We ran transition-state theory on ωB97M(2)//PBE0-D3(BJ) on the gas-phase reaction SbH2(NH2) → SbH + NH3 (remark: not checked against measurements; the products need a change of spin) and found that its log10[k∞(200 °C)/s⁻¹] is -8.1, its log10[k∞(300 °C)/s⁻¹] is -4.4 and its log10[k∞(400 °C)/s⁻¹] is -1.7.